Computed values

[SevenNet-l3i5 (machine-learned potential)] Al2AgCuCl8 (space group P-4, no. 81): energy of formation = -1.2 eV/atom
[PBEsol] BaHfZn2 (space group P4/mmm, no. 123): energy of formation = -0.1 eV/atom
[PBE] Hf2GeSiO8 (space group C2/m): energy of formation = -2.7 eV/atom
[r²SCAN+D4] CuI2 (space group P4/mmm) (remark: doubtful: it includes the strain energy of another functional's geometry): energy of formation = -0.1 eV/atom
[PBEsol] RuNiAl4 (space group R-3m, no. 166): energy of formation = -0.3 eV/atom
[PBE+D3(BJ)] zinc sulphate (space group F-43m, no. 216): energy of formation = -1.2 eV/atom; vs observed: ZnSO4 (phase not stated): formation enthalpy = -982.8 kJ/mol (298 K, anhydrous)
[PBEsol] AgAlO2 (space group R-3m): energy of formation = -1.9 eV/atom
[r²SCAN+rVV10] LaOs3Sn2 (space group P6/mmm) (remark: doubtful: it includes the strain energy of another functional's geometry): energy of formation = 0.1 eV/atom
[PET-OMAD-S (machine-learned potential)] Li9Ge4 (space group P63/mmc, no. 194): energy of formation = -0.4 eV/atom
[r²SCAN] Au3AsSe3 (space group R3c, no. 161): energy of formation = -0.1 eV/atom
[PBE] Y11Mn4In9 (space group Cmmm, no. 65): energy of formation = -0.3 eV/atom
[MACE-MPA-0 (machine-learned potential)] InAlGa2S6 (space group Cm, no. 8): energy of formation = -0.7 eV/atom